Relaxed structures from a DFT study of gaseous AsMe2(NHtBu); name: (tert-butylamino)dimethylarsine

They can include metastable forms and fragments. An ion may have rearranged or come apart. Learned potentials proposed many of the starting structures.

The neutral form of AsMe2(NHtBu) (1 As, 6 C, 16 H and 1 N atoms, singlet), relaxed in ωB97X-D3(BJ):
24
pbc="F F F"
As 1.249 0.648 0.984
C 1.097 0.243 2.886
H 1.769 0.9 3.459
H 0.064 0.39 3.235
H 1.388 -0.803 3.055
C 0.436 2.431 1.086
H 1.107 3.107 1.639
H -0.535 2.392 1.604
H 0.29 2.835 0.074
C 0.8 -1.663 -1.352
C -0.36 -0.741 -0.959
C -0.386 0.489 -1.882
C -1.684 -1.504 -1.081
N -0.206 -0.369 0.46
H 1.767 -1.145 -1.255
H 0.695 -1.994 -2.398
H 0.818 -2.549 -0.7
H -1.196 1.177 -1.59
H 0.568 1.039 -1.827
H -0.544 0.199 -2.934
H -2.534 -0.86 -0.798
H -1.849 -1.843 -2.116
H -1.682 -2.383 -0.419
H -1.074 0.006 0.827

The cation of AsMe2(NHtBu) (1 As, 6 C, 16 H and 1 N atoms, charge +1, doublet), relaxed in ωB97X-D3(BJ):
24
pbc="F F F"
As 1.29 1.03 0.523
C 1.224 2.108 -1.078
H 1.503 1.523 -1.961
H 1.949 2.921 -0.926
H 0.21 2.519 -1.181
C 1.093 2.254 1.993
H 1.995 2.879 2.041
H 0.996 1.694 2.933
H 0.21 2.887 1.827
C -2.128 -1.136 -0.199
C -0.593 -1.109 -0.205
C -0.022 -2.386 0.425
C -0.056 -0.914 -1.619
N -0.198 0.046 0.644
H -2.52 -1.247 0.824
H -2.482 -1.994 -0.789
H -2.542 -0.216 -0.637
H -0.338 -3.264 -0.158
H 1.079 -2.359 0.44
H -0.385 -2.519 1.456
H -0.365 -1.763 -2.244
H -0.454 0.002 -2.081
H 1.046 -0.89 -1.635
H -0.509 -0.067 1.607

The neutral form of AsMe(NHtBu) (1 As, 5 C, 13 H and 1 N atoms, doublet), relaxed in ωB97X-D3(BJ):
20
pbc="F F F"
As -1.406 1.342 0.982
C -0.671 3.154 1.021
H -1.427 3.838 1.432
H -0.404 3.497 0.008
H 0.224 3.191 1.662
C -0.603 -1.73 0.703
C 0.181 -0.782 -0.209
C -0.418 -0.803 -1.626
C 1.653 -1.211 -0.258
N 0.134 0.574 0.356
H -1.672 -1.468 0.733
H -0.523 -2.765 0.336
H -0.211 -1.689 1.731
H -0.378 -1.814 -2.063
H -1.469 -0.474 -1.601
H 0.137 -0.12 -2.29
H 2.24 -0.52 -0.886
H 1.753 -2.221 -0.685
H 2.087 -1.21 0.753
H 0.775 1.209 -0.099

The cation of AsMe(NHtBu) (1 As, 5 C, 13 H and 1 N atoms, charge +1, singlet), relaxed in ωB97X-D3(BJ):
20
pbc="F F F"
As -0.897 1.267 1.44
C -0.533 3.139 1.199
H -1.5 3.66 1.102
H 0.103 3.361 0.332
H -0.056 3.509 2.122
C -0.658 -1.673 0.683
C 0.127 -0.802 -0.293
C -0.43 -0.922 -1.717
C 1.623 -1.133 -0.255
N -0.008 0.63 0.104
H -1.733 -1.432 0.676
H -0.555 -2.726 0.387
H -0.276 -1.582 1.713
H -0.313 -1.956 -2.071
H -1.5 -0.665 -1.747
H 0.112 -0.265 -2.415
H 2.195 -0.48 -0.933
H 1.778 -2.171 -0.583
H 2.027 -1.028 0.763
H 0.493 1.269 -0.509

The anion of AsMe(NHtBu) (1 As, 5 C, 13 H and 1 N atoms, charge -1, singlet), relaxed in ωB97X-D3(BJ):
20
pbc="F F F"
As -0.859 2.181 0.055
C 0.305 2.682 1.597
H 0.388 3.784 1.616
H -0.13 2.35 2.555
H 1.323 2.264 1.512
C -0.57 -0.621 -1.833
C -0.157 -0.666 -0.349
C 1.338 -0.35 -0.229
C -0.429 -2.073 0.209
N -0.899 0.298 0.472
H 0.017 -1.327 -2.451
H -0.42 0.403 -2.214
H -1.639 -0.874 -1.939
H 1.511 0.686 -0.564
H 1.944 -1.04 -0.843
H 1.657 -0.43 0.823
H -0.128 -2.122 1.268
H 0.121 -2.848 -0.355
H -1.506 -2.311 0.15
H -1.868 0.011 0.52
